Simulation summary

* Pd5In3/BP(001) interface: DFT (r2SCAN) energy per unit interface area 1.07 J/m^2
* RuGe(110) with a ScPt(110) overlayer: r²SCAN+rVV10 with HSE06 band edges (remark: this method failed a lab check: a barrier's change between two metals on one substrate) n-type Schottky barrier 0.36 eV, p-type Schottky barrier 0.19 eV
* RhSi/GaP(110) interface: DFT (r2SCAN) energy per unit interface area 1.16 J/m^2
* MoO3(100)/SrF2(111) interface: r²SCAN+rVV10 work of separation 0.27 J/m^2, smallest cross-interface atomic separation 2.75 angstrom, interface dipole barrier -0.08 eV
* S impurity on the As site at the Pd(001)/GaAs(001) interface, 0.78 x 10^14 cm^-2: DFT (r2SCAN) (remark: an idealized interface; this method failed its lab check on Si and Ge) ΔφBn, doped minus clean interface -0.09 eV
* ZrRuSi on GaN(000-1): r²SCAN with HSE06 band edges (remark: this method failed its lab check) n-type Schottky barrier 1.09 eV, p-type Schottky barrier 2.06 eV
* TiAlN2(001) [rock salt (100)]/SrO(100) interface: r²SCAN+rVV10 smallest cross-interface atomic separation 1.84 angstrom, interface dipole barrier 2.12 eV
* Ba0.5Pb0.5Hf0.5Ge0.5O3/SrZrO3 on SrZrO3(001): a dielectric-dependent hybrid+SOC (remark: this method failed a lab check: barrier for electrons) conduction band step from Ba0.5Pb0.5Hf0.5Ge0.5O3 to SrZrO3 0.501 eV
* In0.6875Al0.3125As0.75P0.25/Ga0.0625In0.9375P, coherently strained to (001)-oriented InP: HSE06+SOC conduction band step from In0.6875Al0.3125As0.75P0.25 to Ga0.0625In0.9375P -0.071 eV, valence band step from Ga0.0625In0.9375P to In0.6875Al0.3125As0.75P0.25 0.201 eV, theoretical band gap Eg of In0.6875Al0.3125As0.75P0.25 1.236 eV, theoretical band gap Eg of Ga0.0625In0.9375P 1.365 eV
* BaSiO3(001)/CsPbCl3(100) interface: r²SCAN+rVV10 work of separation 0.60 J/m^2, smallest cross-interface atomic separation 2.36 angstrom, interface dipole barrier -0.85 eV
* HfNi2Ga on H-terminated diamond(111): r²SCAN with HSE06 band edges (remark: this method failed its lab check) n-type Schottky barrier 4.83 eV, p-type Schottky barrier 0.47 eV
* PdTe2(0001)/YScO3(110) interface: r²SCAN+rVV10 smallest cross-interface atomic separation 2.06 angstrom, interface dipole barrier 1.57 eV
* Cmcm ScGe2(010) on Pna21 MgGeN2(010): r²SCAN+rVV10 smallest cross-interface atomic separation 2.04 angstrom, interface dipole barrier -0.59 eV
* Ru-terminated caesium chloride-structured RuSi(111) with a Cu(111) overlayer: r²SCAN+rVV10 work of separation 3.10 J/m^2, Wad (capped at 2γ_metal) 3.10 J/m^2, contact angle (CA) 48 °, interlayer distance at the interface 2.02 angstrom
* Fd-3m Si(110) on R-3m KPrO2(10-14): r²SCAN+rVV10 with HSE06 band edges (remark: 4f levels left out) valence band step from KPrO2 to Si 1.77 eV, conduction band step from KPrO2 to Si -2.14 eV
* ZrAl3/ZnSe(001) interface: r²SCAN with HSE06 band edges (remark: this method failed its lab check) n-type Schottky barrier 0.66 eV, p-type Schottky barrier 1.63 eV
* YGa/SiGe(001) interface: r²SCAN with HSE06 band edges (remark: this method failed its lab check) n-type Schottky barrier 0.49 eV, p-type Schottky barrier 0.55 eV
* Zr5Si3/AlN(000-1) interface: r²SCAN with HSE06 band edges (remark: this method failed its lab check) n-type Schottky barrier 2.47 eV, p-type Schottky barrier 3.14 eV
* Sr0.5Ca0.5Hf0.75Sn0.25O3/Pb0.5Ba0.5HfO3, coherently strained to (001)-oriented PbHfO3: a dielectric-dependent hybrid+SOC valence band step from Pb0.5Ba0.5HfO3 to Sr0.5Ca0.5Hf0.75Sn0.25O3 -0.981 eV, theoretical band gap Eg of Sr0.5Ca0.5Hf0.75Sn0.25O3 6.373 eV, theoretical band gap Eg of Pb0.5Ba0.5HfO3 4.409 eV
* C2/m Ni3Sn4(100) on Pnma BaCO3(001): r²SCAN+rVV10 with HSE06 band edges (remark: this method failed a lab check: a barrier's change between two metals on one substrate) n-type Schottky barrier 2.45 eV, p-type Schottky barrier 3.82 eV
* NbIr3 on CdZnTe2(001): r²SCAN with HSE06 band edges (remark: this method failed its lab check) n-type Schottky barrier 0.77 eV, p-type Schottky barrier 0.70 eV
* SrTe(100)/MoSe2(0001) heterojunction: r²SCAN+rVV10 with HSE06 band edges valence band step from MoSe2 to SrTe 0.55 eV, conduction band step from MoSe2 to SrTe 1.35 eV
* NbB/GaN(10-10) interface: r²SCAN with HSE06 band edges (remark: this method failed its lab check) n-type Schottky barrier 0.85 eV, p-type Schottky barrier 2.30 eV
* TiH2(112)/LiNbO3(11-20) interface: r²SCAN+rVV10 (remark: this method failed a lab check: work of separation) work of separation 2.16 J/m^2